Computed values

Ag3FeF8 (space group P1), (100) surface, ending in Ag over F, from the bulk band edges by DFT-r2SCAN => electron affinity 6.9 eV
SrMnF4 (space group I41/a), (112) surface, ending in F over 2 F, from the bulk band edges by r²SCAN+U => electron affinity 1.7 eV
Ag2Ga2TeS3 (space group C2), (001) surface, ending in Ag over Te, from the bulk band edges by DFT-HSE06 => electron affinity 3.9 eV
AgCu2AsS4 (space group I-42m, #121), (001) slab, top layer half a layer of Cu, then 2 S, from the bulk band edges by DFT-r2SCAN => electron affinity 4.6 eV
perovskite barium zirconium sulfide, (100) slab, top layer 2 S, then Ba, from the bulk band edges by r²SCAN+rVV10 => electron affinity 5.1 eV
SrZn2F6 (space group C2/m, #12), (010) slab, top layer SrZn2F6, then SrZn2F6, from the bulk band edges by DFT-HSE06 => electron affinity 1.9 eV
M'-YTaO4 (space group P2/c), (11-1) surface, ending in O over 2 O, from the bulk band edges by DFT-HSE06 => electron affinity 2.6 eV
MgNi2O3 (space group Immm), (103) surface, ending in MgNi2O3 over MgNi2O3, from the bulk band edges by DFT-HSE06 => electron affinity 0.8 eV
KLi3PbO4 (space group P-1, #2), (010) slab, top layer K, then O, from the bulk band edges by DFT-r2SCAN => electron affinity 2.4 eV
orthorhombic lanthanum disulfide, (100) slab, top layer half a layer of S, then half a layer of S, LaS, LaS and S, from the bulk band edges by DFT-HSE06 => electron affinity 4.4 eV
α-potassium gadolinium tungstate, (11-2) slab, top layer 2 O, then O, from the bulk band edges by DFT-r2SCAN => electron affinity 3.9 eV
Ca4TiN4 (space group P-1, #2), (101) slab, top layer Ca, then CaN, from the bulk band edges by DFT-HSE06 => electron affinity -0.1 eV
Sc2V4O9 (space group P2/c, #13), (001) slab, top layer V, then 3 O and Sc, from the bulk band edges by DFT-HSE06 => electron affinity 2.5 eV
C6H4Cl2CuN2S (space group P2_1/m, #11), (010) slab, top layer H, then C, from the bulk band edges by r²SCAN+rVV10 => electron affinity 4.3 eV
Ca2MnO4 (space group I4/mmm), (100) surface, ending in Ca2MnO4 over Ca2MnO4, from the bulk band edges by r²SCAN+U => electron affinity 3.8 eV
Hg2GeO4 (space group Fddd), (111) surface, ending in Hg over O, from the bulk band edges by DFT-r2SCAN => electron affinity 5.5 eV
Sr6Si2O (space group P2_1/c, #14), (010) slab, top layer Sr, then Sr and Si, from the bulk band edges by DFT-r2SCAN => electron affinity 1.6 eV
Ba3(BO3)P (space group P6_3/mmc, #194), (0001) slab, top layer half a layer of P, then Ba, from the bulk band edges by DFT-HSE06 => electron affinity 2.3 eV
Ag2CdGeTeSe3 (space group Cm), (110) surface, ending in half a plane of Cd over Te, from the bulk band edges by r²SCAN+rVV10 => electron affinity 4.9 eV
SnS (tin monosulfide) (space group Cmc2_1, #36), (150) slab, top layer Sn, then S and Sn, from the bulk band edges by DFT-HSE06 => electron affinity 3.2 eV; vs experimental value: SnS (Pnma): electron affinity 3.65 eV (single crystal, 300 K, XPS and IPES)
CaZn3(CO3)4 (space group R32), (11-23) surface, ending in O over 2 O and C, from the bulk band edges by DFT-r2SCAN => electron affinity 2.1 eV
AgIn5Te8 (space group P-42m, #111), (103) slab, top layer half a layer of AgIn, then 2 Te, from the bulk band edges by r²SCAN+rVV10 => electron affinity 4.4 eV
ZnInF3 (space group Cmcm, #63), (010) slab, top layer In, then 2 F, from the bulk band edges by r²SCAN+rVV10 => electron affinity 4.1 eV
Y6OsI10 (space group P-1), (11-3) surface, ending in 4 I (out of Y4OsI10) over Y, Y4OsI6 (out of Y4OsI10) and Y, from the bulk band edges by DFT-HSE06 => electron affinity 3.8 eV